Simulation summary

- ScHf2Ti3N6 (space group C2/m): r2SCAN CIE L* 85, a* coordinate in CIELAB color space -2, yellowness (b*) 46, C*ab 46
- YSiBO5 (space group P3_121): r2SCAN energy separation ΔE to the next valence band 0.96 eV
- Sc8FeGa3 (space group P6_3mc): r2SCAN density of states at the Fermi energy 0.67 per eV per atom
- V2WAl (space group Ama2): r2SCAN V 3d electron count per atom (filled states) 3.9, occupied V 3d band center relative to the Fermi level -1.49 eV, W 5d electron count per atom (filled states) 5.2, occupied W 5d band center relative to the Fermi level -2.22 eV, Al 3p electron count per atom (filled states) 2.5, occupied Al 3p band center relative to the Fermi level -2.84 eV
- Y4(Te4O10)(SO4)4 (space group P-1): r2SCAN 45 component of the elastic stiffness tensor in Voigt notation -1.2 GPa, 46 component of the elastic stiffness tensor in Voigt notation -0.2 GPa, 56 component of the elastic stiffness tensor in Voigt notation -0.3 GPa
- Ti2PdN (space group P6_3/mmc): r2SCAN electric field gradient Vzz at Ti -0.15 ×10²¹ V/m², ηQ(Ti) 0.00, size of the Ti NMR quadrupolar coupling CQ 0.902 MHz, highest nuclear quadrupole resonance frequency of titanium 0.193 MHz, electric field gradient Vzz at N -0.05 ×10²¹ V/m², ηQ(N) 0.00
- Sc6C2NS3 (space group C2/m): r2SCAN shear elastic modulus 102 GPa, Young's modulus E 245 GPa, negative ratio of transverse to axial strain 0.20, density 3.76 g/cm3, modulus of hydrostatic compression 138 GPa, universal anisotropy factor AU 0.04
- MgFe2P2 (space group I4/mmm): r2SCAN mean atomic volume 13 Å^3/atom
- Ca11AlSb9 (space group Iba2): r2SCAN + SOC energy separation of the spin-split valence bands 0.00 meV, energy separation of the spin-split conduction bands 1 meV
- ordered Au3Ga0.5Al0.5 (space group I4/mmm): r2SCAN mean atoms-in-molecules (AIM) basin volume for Au 19.6 Å3, mean atoms-in-molecules (AIM) basin volume for Ga 12.9 Å3, mean atoms-in-molecules (AIM) basin volume for Al 7.7 Å3
- Rb2RhCl2F4 (space group I4/mmm): r2SCAN ⟨μ_spin(Rh)⟩ including induced moments 1 μB
- Ca5Mg3 (space group P4/mmm): r2SCAN K0 24 GPa